Simulation summary

At the r2SCAN+rVV10 level, In₈SnBi₆ (space group R3̄) shows a barycentre of the filled part of the Sn 5p band referenced to the Fermi energy of -2.88 eV, a number of electrons in occupied 6s states per Bi atom of 1.7, a barycentre of the filled part of the Bi 6s band referenced to the Fermi energy of -10.91 eV, a number of electrons in occupied 6p states per Bi atom of 3.2 and a barycentre of the filled part of the Bi 6p band referenced to the Fermi energy of -2.95 eV.
At the GW (G0W0@r2SCAN) level, Sm₂SCl₄ (space group C2/c) (remark: 4f levels left out) shows a calculated smallest direct band-gap energy Eg,dir of 5.65 eV, a Z_VBM of 0.78 and a quasiparticle weight at the conduction band minimum of 0.82.
At the HSE06 hybrid DFT level, C32H20N4 (space group P-1) shows a calculated smallest direct band-gap energy Eg,dir of 2.47 eV and a calculated Eg (with SOC) of 2.30 eV.
At the r2SCAN meta-GGA level, CaCu₂Zn₁₀ (space group Fmmm) shows a spectral width of the hyperbolic regime of 0.00 eV and a mean imaginary part of the interband dielectric function from 800 to 2500 nm of 56.
At the r2SCAN meta-GGA level, Ca3Cr2O7 (space group I4/mmm) shows an average on-site plus induced spin moment μs per Cr of 1.88 Bohr magnetons.
At the r2SCAN meta-GGA level, VPd₃Pt₃ (space group P6₃/m) shows a formation enthalpy of -0.28 eV atom⁻¹.
According to r2SCAN meta-GGA, Zr2Rh4Pt2B (space group I4/mmm) has a CIE L* of 77, an a* coordinate in CIELAB color space of 2, a CIELAB b* of -5 and a chroma (C*ab) of 6.
According to r2SCAN meta-GGA, ScPtZn₄ (space group Pmma) has a mean atomic volume of 16.4 Å³/atom.
At the r2SCAN meta-GGA level, CaO3 (space group Aea2) shows a first-order pressure coefficient of the electronic gap of -3.9 meV/GPa, a calculated change in band gap per unit volumetric strain of 0.31 eV, a calculated rate of change of the minimum vertical gap with the natural logarithm of volume of 0.31 eV and a bulk modulus B of 79.2 GPa.
According to r2SCAN meta-GGA, Ti₂Ru (space group Cmcm) has a Ti 3d PDOS at EF (states/eV/Ti atom) of 0.83 and a Ru 4d PDOS at EF (states/eV/Ru atom) of 0.19.
At the r2SCAN meta-GGA level, ScZr₅N₄ (space group C2/m) shows a bulk elastic modulus of 180 GPa.
According to r2SCAN meta-GGA, VMoGaC (space group P6̄m2) has a wavelength of the dip in R(λ) of 670 nm and a reflectivity at the dip of 41 %.